First-principles data

crystal	case	functional	remark	Bader charge of N (ground state) [e]	Bader charge of N (with the core hole, counting its charge) [e]
bare GaN(10-10)	surface N atom (bonded to 3 Ga, and to C of the adsorbate; level with the adsorbate-free surface's top heavy atom) beside intact adsorbed RuCp2, coverage 1.01 per nm²	r2SCAN on r2SCAN+rVV10 geometries	partly dissociated, with a bond stretched by over 18%	-1.42	-1.27